Calculated properties

Formula; Space group; Theory; Remark; Highest Γ-point phonon frequency [cm-1]
Ir2GeSi; No. 129; PET-OMat-S (machine-learned potential); without LO-TO splitting; 363
CaAlGe; No. 187; r²SCAN; without LO-TO splitting; 381
Sc2FeSn4Ge2; No. 139; GGA-PBEsol; without LO-TO splitting; 255
CdZn6Se7; No. 160; GGA-PBEsol; without LO-TO splitting; 241